Relaxed structures from a DFT study of randomly placed Ru atoms on Hf sites in HfN (Fm-3m); 2.9 per 100 lattice sites, or 6% of the Hf sites

They can include metastable forms, forms that only their symmetry keeps from distorting, and reference structures, such as a clean host or a free molecule. Many lattices were held, and may come from another functional. Learned potentials proposed many of the starting structures, and made any amorphous part.

A periodic cell (98 Hf, 104 N and 6 Ru atoms), relaxed in PBEsol with the lattice free:
208
Lattice="6.7405 -9.0054 6.735 -11.2096 -6.7301 0.0073 4.5079 -6.7579 -11.2442" pbc="T T T"
Ru -4.8 -13.045 -9.319
Hf 0.079 -13.508 -9.006
Hf -2.258 -11.313 -8.975
N 0.013 -11.252 -8.986
Hf 2.28 -11.251 -8.992
N -4.436 -11.056 -8.981
N -2.23 -9.008 -8.971
Hf 0.016 -8.976 -8.965
N 2.273 -8.996 -8.997
Hf 4.564 -8.987 -8.991
N 4.369 -6.797 -9.002
Hf 2.216 -6.743 -8.976
N -4.414 -15.863 -8.938
N -2.098 -13.571 -8.938
Ru 0.366 -6.282 -7.072
N -0.013 -18.071 -6.764
Ru -2.213 -17.974 -6.755
Hf -4.414 -15.752 -6.755
Hf 0.006 -15.741 -6.802
Hf -2.242 -13.483 -6.764
Hf 2.29 -13.541 -6.752
Hf -4.458 -11.301 -6.785
Hf 0.028 -11.323 -6.759
Hf 4.467 -11.252 -6.754
Hf 2.22 -8.964 -6.789
Hf 4.605 -6.769 -6.807
Hf 2.256 -4.504 -6.755
N -2.203 -15.751 -6.711
N 2.274 -15.781 -6.723
N 0.027 -13.557 -6.731
N 4.532 -13.498 -6.739
Hf 6.74 -13.497 -6.731
N -2.214 -11.262 -6.732
N 2.256 -11.253 -6.738
N 6.744 -11.267 -6.742
N -6.716 -11.229 -6.733
N -0.004 -9.138 -6.702
N -4.473 -9.014 -6.739
Hf -2.208 -8.996 -6.732
N 4.525 -9.011 -6.732
N 2.426 -6.782 -6.724
N -4.404 -13.567 -6.59
N 0.019 -15.754 -4.7
N 2.24 -8.958 -4.662
N 0.012 -20.235 -4.567
Hf 0 -18.029 -4.563
Hf 0.052 -22.474 -4.5
Hf 2.261 -20.259 -4.498
N -2.214 -17.995 -4.52
N 2.27 -18.04 -4.538
Hf 4.53 -18.004 -4.478
N 6.77 -18.006 -4.486
Hf 2.243 -15.774 -4.473
N 4.505 -15.769 -4.469
N -4.454 -15.748 -4.484
Hf 6.78 -15.736 -4.548
N 9.025 -15.74 -4.501
N -2.207 -13.517 -4.484
N 2.268 -13.522 -4.493
Hf 4.526 -13.525 -4.484
N 6.771 -13.491 -4.485
Hf 9.002 -13.494 -4.544
Hf -2.225 -11.259 -4.486
N 0.016 -11.278 -4.504
Hf 2.255 -11.281 -4.509
N 4.529 -11.273 -4.524
Hf 6.771 -11.252 -4.515
Hf -6.708 -11.247 -4.478
N -4.47 -11.241 -4.507
N -6.729 -8.98 -4.492
Hf -4.493 -8.977 -4.494
N -2.218 -9.007 -4.487
Hf 0.052 -8.972 -4.458
Hf 4.467 -8.999 -4.484
Hf -2.202 -6.767 -4.508
Hf 2.203 -6.76 -4.516
N 4.492 -6.763 -4.512
N -4.479 -6.746 -4.499
Hf 0.021 -4.551 -4.531
N 2.263 -4.494 -4.505
Hf -2.159 -15.759 -4.435
Hf 0.017 -13.558 -4.427
Hf -4.448 -13.508 -4.412
N -0.023 -6.793 -4.369
Ru 0.184 -16.175 -2.744
Ru 2.419 -9.477 -2.679
N 6.749 -15.803 -2.38
Hf 2.241 -17.927 -2.253
Hf -4.483 -15.732 -2.253
Hf 6.767 -13.511 -2.251
N 9.034 -13.449 -2.29
N 6.758 -11.26 -2.272
N -6.732 -11.242 -2.253
Hf -2.285 -8.98 -2.256
Hf -2.245 -4.48 -2.253
N 0.002 -4.499 -2.254
Hf 0.059 -20.282 -2.22
N 0.015 -18.161 -2.232
Hf -2.145 -17.904 -2.214
Hf 4.609 -15.753 -2.169
N -2.332 -15.674 -2.186
N 2.411 -15.732 -2.199
Hf 2.201 -13.598 -2.242
N -4.479 -13.475 -2.224
Hf -2.182 -13.507 -2.222
N 4.509 -13.493 -2.237
N -0.003 -13.334 -2.199
N 2.262 -11.456 -2.222
Hf -4.492 -11.217 -2.229
N -2.205 -11.23 -2.24
Hf 4.466 -11.235 -2.249
Hf 0.086 -11.131 -2.248
Hf -6.727 -8.973 -2.223
N -4.501 -8.984 -2.234
N 4.565 -8.961 -2.225
N -8.98 -8.934 -2.232
N -0.118 -8.909 -2.187
Hf 0.045 -6.753 -2.175
Hf 4.429 -6.772 -2.229
N -6.749 -6.721 -2.186
Hf -4.493 -6.744 -2.238
N -2.236 -6.734 -2.235
N 2.225 -6.622 -2.23
Hf 2.247 -4.436 -2.248
Hf 0.005 -2.285 -2.244
Hf -4.482 -13.486 -0.061
N -8.959 -6.762 -0.12
N -2.212 -17.982 -0.007
Hf 0.032 -17.936 -0.022
Hf 2.173 -15.754 -0.012
N 4.371 -15.81 0.046
N -4.49 -15.707 0.022
Hf -2.195 -15.709 -0.003
Hf 4.545 -13.564 -0.006
N -2.238 -13.464 0.019
Hf 0.009 -13.506 -0.023
N 2.272 -13.494 0.003
N 6.728 -13.312 0.015
N 4.492 -11.265 -0.017
Hf -6.732 -11.231 -0.046
N -4.485 -11.24 0.031
Hf -2.224 -11.221 0.003
N 0.025 -11.231 -0.011
Hf 2.256 -11.196 -0.038
Hf 6.744 -11.181 -0.03
N -6.734 -8.983 0.03
Hf -4.489 -8.986 0.03
N -2.23 -8.981 -0.004
Hf 0.049 -8.979 -0.011
Hf 4.439 -8.987 -0.032
Hf 2.255 -6.774 -0.008
N -4.498 -6.744 0.008
Hf -2.232 -6.741 0.017
N 0.012 -6.732 0.04
N 4.489 -6.741 0.027
N -6.745 -4.482 0.01
Hf -4.482 -4.502 0.025
N -2.235 -4.491 0.003
Hf 0.015 -4.48 0.017
N 2.255 -4.49 0.028
Hf -2.243 -2.236 0.015
N 0 -2.224 -0.008
N -0.018 -15.702 0.117
N 2.235 -8.96 0.13
Hf -8.97 -8.947 0.077
Hf -6.776 -6.725 0.076
Hf -2.232 -17.965 2.224
N -2.237 -15.72 2.248
N -4.47 -13.487 2.227
Hf 2.254 -13.522 2.242
N 4.509 -13.513 2.23
N 2.264 -11.257 2.232
Hf 0.018 -11.24 2.243
Hf 4.51 -11.247 2.225
N 6.742 -11.245 2.244
N 4.503 -8.989 2.234
Hf -4.49 -15.699 2.273
Hf 0.014 -15.734 2.305
Hf -2.237 -13.48 2.257
N 0.006 -13.489 2.251
Hf -4.488 -11.269 2.266
N -2.245 -11.25 2.251
N -6.719 -11.247 2.253
Hf -6.743 -8.987 2.271
N -4.485 -9.014 2.252
Hf -2.236 -9.009 2.255
N 0.017 -8.997 2.252
Hf 2.275 -8.99 2.325
Hf 0.02 -6.754 2.256
N 2.277 -6.771 2.265
N -2.206 -6.748 2.252
Hf 4.512 -6.746 2.285
Hf 2.26 -4.561 2.285
N 0.027 -4.493 2.26
Ru -4.414 -13.503 4.444
N -4.477 -15.752 4.506
Hf -2.255 -15.713 4.464
N -2.194 -13.482 4.507
Hf 0.069 -13.496 4.5
N 2.269 -13.499 4.506
N -0.001 -11.253 4.502
Hf 2.25 -11.253 4.504
Hf -2.2 -11.249 4.478
N 4.503 -11.246 4.487
Hf 0.022 -8.999 4.501
N 2.259 -8.996 4.519
Hf 4.505 -9.035 4.484
N 4.565 -6.716 4.487

A periodic cell (98 Hf, 104 N and 6 Ru atoms), relaxed in PBEsol with the lattice free:
208
Lattice="-11.2305 0.0052 -6.7473 -4.4959 8.9853 8.9958 4.485 8.9753 -8.9913" pbc="T T T"
Hf -4.491 8.904 -13.53
N -6.759 8.977 -13.502
N -0.037 8.93 -11.374
N -6.749 6.717 -11.251
N -4.504 8.962 -11.251
Hf -4.518 6.73 -11.171
Hf -8.985 6.805 -11.208
Hf -2.231 8.949 -11.224
Hf -6.775 8.96 -11.207
N -6.759 11.224 -11.225
Hf -4.504 11.204 -11.236
N -9.007 11.519 -9.177
N -2.355 8.917 -9.052
N 2.359 8.962 -9.067
Hf -8.981 4.406 -9.037
N -6.757 4.48 -9.009
N -8.985 6.594 -9.015
Hf -6.796 6.744 -8.985
N -4.503 6.731 -8.968
Hf -2.213 6.751 -9.002
N -6.681 8.932 -9.022
Hf -4.51 8.997 -8.972
Hf -6.848 11.208 -8.953
N -4.498 11.214 -8.994
Hf -2.17 11.16 -8.981
N -6.764 13.465 -8.989
Hf -9.009 13.554 -8.871
Ru -9.06 9.634 -8.596
Ru 0.159 9.401 -8.512
Ru -9.412 15.936 -7.186
N -6.746 2.212 -6.755
Hf -11.218 4.49 -6.765
N -8.983 4.488 -6.769
Hf -6.75 4.481 -6.752
Hf -8.984 6.695 -6.773
Hf -4.487 6.738 -6.758
N -11.223 6.786 -6.753
Hf -0.008 6.763 -6.782
Hf -6.827 9.041 -6.797
Hf -2.167 8.993 -6.795
Hf 2.21 8.977 -6.831
Hf -11.143 9.095 -6.785
N -6.598 11.27 -6.783
Hf -8.99 2.287 -6.693
N -4.497 4.493 -6.727
Hf -2.239 4.491 -6.749
N -2.244 6.745 -6.745
N 2.246 6.734 -6.744
N -6.741 6.763 -6.743
N -8.976 8.84 -6.666
N -4.499 8.982 -6.748
Hf -4.424 11.217 -6.742
N -2.206 11.243 -6.726
Hf 0.001 11.263 -6.709
N 2.262 11.252 -6.748
N -8.98 13.208 -6.698
Hf -11.158 13.509 -6.714
Hf -6.803 13.464 -6.737
N -4.486 13.458 -6.736
Hf -2.213 13.473 -6.739
N -6.629 15.674 -6.71
N 0.008 8.962 -6.535
Ru -8.873 10.849 -6.289
N 2.258 8.942 -4.63
Hf -8.984 13.48 -4.553
Hf -11.214 2.247 -4.508
N -8.97 2.213 -4.489
Hf -6.731 2.226 -4.507
N -4.511 2.232 -4.491
N -11.237 4.488 -4.494
Hf -8.993 4.488 -4.488
N -6.74 4.477 -4.498
Hf -4.491 4.498 -4.496
N -2.235 4.491 -4.504
Hf 0.014 4.472 -4.498
Hf -11.226 6.74 -4.515
N -8.979 6.746 -4.488
Hf -6.742 6.729 -4.504
N -4.496 6.738 -4.501
N 0.014 6.721 -4.497
Hf -2.235 6.759 -4.496
N -11.232 8.986 -4.505
N -6.739 8.958 -4.506
Hf -4.492 8.982 -4.499
N -2.222 8.994 -4.504
Hf -11.206 11.228 -4.544
Hf -6.774 11.208 -4.533
N -4.513 11.223 -4.504
Hf -2.229 11.227 -4.483
Hf 2.235 11.164 -4.512
N 0.011 11.261 -4.486
N -6.752 13.448 -4.492
N -11.233 13.471 -4.507
Hf -4.54 13.457 -4.512
N -2.236 13.468 -4.493
Ru 0.024 13.533 -4.483
Hf -11.204 15.715 -4.54
Hf -6.761 15.697 -4.518
N -4.496 15.695 -4.499
Hf 0.062 8.945 -4.403
Hf -9.003 8.986 -4.436
N -8.956 15.678 -4.354
N -8.995 11.267 -4.267
N -2.241 2.244 -2.259
Hf 0 2.244 -2.268
N -4.496 4.475 -2.262
Hf -2.244 4.49 -2.258
N 0.012 4.494 -2.26
N -6.744 6.729 -2.253
Hf -4.499 6.744 -2.255
N -2.238 6.745 -2.257
N -0.092 8.948 -2.251
N -4.512 8.976 -2.264
N -11.264 11.224 -2.26
N -6.762 11.21 -2.257
Hf -4.513 11.222 -2.256
N -2.231 11.233 -2.259
Hf -11.251 13.461 -2.264
N -4.509 13.466 -2.263
N -0.026 13.489 -2.258
N -2.254 15.711 -2.267
Hf -0.019 15.712 -2.271
N -6.733 2.226 -2.243
Hf -4.489 2.187 -2.234
Hf -11.2 4.492 -2.237
N -8.987 4.471 -2.238
Hf -6.746 4.486 -2.236
N -11.261 6.739 -2.246
Hf -8.992 6.71 -2.239
Hf 0.051 6.742 -2.235
Hf -11.255 8.995 -2.243
N -9.001 8.976 -2.227
Hf -6.743 8.965 -2.235
Hf -2.281 8.991 -2.231
Hf -8.965 11.233 -2.179
Hf 0.053 11.258 -2.226
N -9.002 13.471 -2.231
Hf -6.749 13.463 -2.232
Hf -2.273 13.476 -2.242
N -6.764 15.707 -2.247
Hf -4.515 15.72 -2.241
N -13.471 6.759 -0.199
Hf -4.473 4.54 -0.058
Hf -2.311 11.221 -0.056
Hf -2.27 2.221 -0.013
N -0.006 2.22 -0.019
N -4.483 2.409 -0.039
Hf -8.989 4.489 0.017
N -6.726 4.46 0.01
N -2.235 4.481 -0.015
Hf -11.272 6.747 0.042
N -8.998 6.724 -0.001
Hf -6.722 6.735 0.002
N -4.486 6.742 -0.005
Hf -2.237 6.752 -0.009
Hf -13.482 8.98 -0.005
N -11.255 8.98 -0.001
Hf -9.014 8.958 0.012
N -6.759 8.981 0.007
Hf -4.503 8.981 -0.005
N -2.203 9.001 0.002
N -13.488 11.185 0
Hf -11.256 11.215 0.008
N -9.009 11.212 0.012
Hf -6.751 11.223 0.014
N -4.53 11.203 0.006
N -0.188 11.327 -0.049
Hf -4.517 13.407 0.004
Hf -9.014 13.463 0.032
N -6.763 13.478 0.012
N -2.255 13.483 -0.001
N -4.529 15.584 -0.043
N -0.191 15.698 0.007
Hf -2.349 15.761 -0.026
N -4.466 4.498 2.244
Hf -2.235 4.505 2.221
Hf -8.917 6.716 2.243
N -6.696 6.733 2.25
Hf -4.494 6.735 2.244
N -2.246 6.748 2.244
Hf -11.29 8.911 2.235
Hf -15.665 8.962 2.23
N -9.007 8.976 2.221
Hf -6.721 8.975 2.244
N -4.479 8.979 2.245
Hf -2.239 9.001 2.245
Hf -8.985 11.235 2.241
N -2.241 11.226 2.243
Hf -2.256 13.46 2.233
N -13.443 9.106 2.268
N -6.737 11.226 2.261
Hf -4.497 11.228 2.25
N -4.495 13.488 2.25
Hf -2.271 6.671 4.445
Hf -8.994 8.964 4.427
N -2.24 4.509 4.468
Hf -6.745 6.727 4.477
N -4.492 6.792 4.49
N -11.234 8.967 4.49
N -6.729 8.98 4.492
N -2.259 8.981 4.487
Hf -4.474 9.069 4.472
Hf -6.81 11.222 4.492
N -4.51 11.243 4.49
Ru -2.269 11.229 4.5
N -2.253 13.47 4.475
Hf -6.788 8.98 6.747
N -4.519 8.992 6.704

A periodic cell (98 Hf, 104 N and 6 Ru atoms), relaxed in PBEsol with the lattice free:
208
Lattice="0.0221 -8.9682 8.9887 -4.4877 8.9857 8.9951 -13.4678 -2.2297 -2.268" pbc="T T T"
Hf -13.454 -2.232 -2.257
N -13.44 -2.233 -0.012
Hf -11.229 -2.234 -0.028
N -8.976 -2.226 -0.05
Hf -8.962 -0.022 -0.031
N -2.254 -0.003 0.02
Hf -6.733 -2.226 0.059
Hf -4.534 0.016 0.062
Ru -7.061 0.27 1.761
N -13.483 -4.479 2.228
Hf -11.272 -4.483 2.232
N -9.106 -4.458 2.158
Hf -13.47 -2.222 2.235
N -11.2 -2.247 2.22
Hf -8.874 -2.225 2.207
Hf -4.56 -2.218 2.235
N -13.466 0.021 2.238
Hf -11.263 0.002 2.213
N -9.111 -0.044 2.248
Hf -8.939 2.175 2.242
Hf -4.561 2.196 2.247
N -6.709 -2.51 2.292
N -2.254 -2.244 2.261
N -4.362 -0.026 2.316
Hf -2.182 0.014 2.254
N -2.275 2.243 2.295
Ru -6.56 -4.674 2.676
N -8.982 -6.72 4.432
Hf -8.952 -4.484 4.382
N -8.966 -2.263 4.44
Hf -8.91 -0.023 4.433
N -13.454 -6.722 4.483
Hf -11.19 -6.721 4.467
Hf -6.796 -6.687 4.494
Hf -13.475 -4.484 4.478
N -11.2 -4.482 4.471
Hf -4.515 -4.464 4.495
N -2.232 -4.317 4.501
N -13.463 -2.233 4.478
Hf -11.209 -2.247 4.467
Hf -6.742 -2.228 4.455
N -4.496 -2.246 4.504
Hf -2.243 -2.186 4.495
Hf -13.462 0.013 4.484
N -11.202 0.008 4.468
Hf -4.528 0.002 4.487
N -2.253 0.012 4.513
N -8.979 2.248 4.452
Hf -6.734 2.207 4.458
N -4.487 2.241 4.495
Hf -2.232 2.232 4.5
Hf -15.711 2.257 4.476
N -13.462 2.257 4.474
Hf -11.205 2.254 4.453
N -15.712 4.502 4.473
N -6.739 4.469 4.469
Hf -4.501 4.483 4.496
N -2.254 4.485 4.505
N -6.705 -0.029 4.603
N -6.76 -4.473 4.699
N -13.428 -8.951 6.723
Hf -11.178 -8.953 6.707
N -8.948 -8.983 6.723
Hf -13.523 -6.716 6.724
N -11.219 -6.722 6.708
Ru -8.969 -6.743 6.67
N -6.731 -6.721 6.747
Hf -4.365 -6.701 6.717
N -13.416 -4.482 6.726
Hf -11.166 -4.496 6.72
N -8.985 -4.524 6.737
N -4.53 -4.478 6.743
Hf -2.233 -4.538 6.7
N -11.192 -2.257 6.728
N -2.255 -2.25 6.741
Hf -13.442 -2.234 6.725
Hf -8.967 -2.198 6.686
Hf -15.689 0.011 6.722
N -13.454 0.021 6.733
Hf -11.214 -0.006 6.724
N -8.972 0.003 6.732
Hf -8.975 2.237 6.713
N -6.732 2.242 6.725
Hf -4.497 2.241 6.744
N -15.695 2.26 6.73
Hf -13.434 2.27 6.737
N -11.201 2.26 6.714
Hf -15.699 4.516 6.711
N -13.455 4.495 6.715
Hf -11.216 4.513 6.651
N -8.973 4.486 6.715
Hf -6.721 4.502 6.739
N -4.476 4.484 6.746
Hf -13.45 6.692 6.708
N -6.727 6.743 6.742
Hf -6.814 -4.493 6.825
N -6.747 -2.262 6.774
Hf -4.499 -2.236 6.777
Hf -6.726 -0.013 6.811
N -4.482 0.004 6.755
Hf -2.24 0.013 6.768
N -2.25 2.252 6.751
Hf -4.486 6.729 6.753
Hf -8.973 6.752 6.796
N -2.169 -6.78 6.891
N -6.698 -8.962 8.776
N -8.985 -2.229 8.848
Hf -11.159 -6.702 8.933
N -8.968 -6.662 8.876
N -11.182 -4.48 8.947
N -11.226 4.525 8.858
Hf -13.431 -8.945 8.968
N -11.164 -8.943 8.958
N -13.407 -6.707 8.96
Hf -6.75 -6.727 8.995
N -4.499 -6.715 8.969
Hf -13.501 -4.475 8.966
N -6.722 -4.483 9.006
Hf -4.418 -4.479 9.007
N -2.239 -4.486 8.977
Ru -8.956 -4.425 9.003
Hf -11.131 -2.259 8.982
Hf -15.691 -2.207 8.976
N -13.418 -2.237 8.967
N -4.504 -2.24 9.012
Hf -2.222 -2.225 8.99
N -15.701 0.018 8.979
Hf -13.43 0.018 8.986
N -11.186 -0.002 8.983
Hf -8.958 0.025 9.039
Hf -4.494 0.015 9.012
N -2.238 0.01 9.003
Hf -15.702 2.259 8.99
N -13.448 2.274 8.964
Hf -11.208 2.283 8.972
N -8.966 2.274 9.001
Hf -6.736 2.262 8.97
N -4.472 2.255 9.016
Hf -17.936 4.508 8.978
N -15.696 4.506 8.971
Hf -13.423 4.516 8.987
Hf -9.015 4.52 8.99
N -6.735 4.506 9.012
Hf -4.485 4.487 8.987
N -4.481 6.736 8.997
N -8.98 6.753 9.008
Hf -6.73 6.754 9.018
Hf -2.23 -6.737 9.07
Hf -6.819 -2.225 9.053
N -6.736 0.007 9.055
N -11.315 -2.28 11.145
N -6.692 2.238 11.139
N -8.864 4.579 11.146
Hf -13.45 -6.706 11.202
N -11.174 -6.715 11.185
N -6.713 -6.579 11.245
N -8.988 -4.652 11.189
Hf -15.671 -4.471 11.228
N -13.406 -4.474 11.189
N -4.5 -4.493 11.239
Hf -11.131 -4.436 11.182
Hf -6.837 -4.389 11.206
N -15.711 -2.214 11.221
Hf -13.489 -2.239 11.207
N -6.588 -2.232 11.225
Hf -4.429 -2.228 11.25
N -2.235 -2.234 11.245
Hf -11.139 -0.072 11.248
Hf -15.626 0.03 11.241
N -13.384 0.035 11.221
N -8.962 0.217 11.214
N -11.202 2.198 11.228
N -15.681 2.267 11.234
Hf -13.403 2.311 11.153
N -4.481 4.5 11.234
Hf -2.204 -4.484 11.253
Hf -6.734 0.039 11.302
N -4.483 0.018 11.262
Hf -4.491 2.267 11.308
Hf -8.997 2.364 11.268
Hf -6.689 4.487 11.275
Ru -8.702 -1.817 11.676
Ru -7.178 2.683 13.25
Hf -13.433 -4.459 13.434
N -11.173 -4.463 13.401
Hf -11.134 -2.229 13.386
Hf -8.943 -4.431 13.454
Hf -6.735 -2.265 13.473
Hf -15.683 -2.21 13.47
N -13.411 -2.213 13.46
N -4.479 -2.234 13.492
N -15.694 0.028 13.472
Hf -13.456 0.026 13.452
N -11.184 0.044 13.476
Hf -4.479 0.038 13.509
Hf -8.9 0.068 13.485
N -9.164 2.231 13.533
N -4.342 2.224 13.519
Hf -4.518 4.449 13.498
N -6.655 -0.056 13.551
N -8.952 -2.224 13.659
N -15.668 -2.205 15.707
N -11.197 -2.21 15.705
Hf -11.22 0.023 15.674
N -8.954 0.042 15.736
Hf -6.689 0.034 15.735
N -4.456 0.008 15.75
Hf -4.492 2.258 15.716
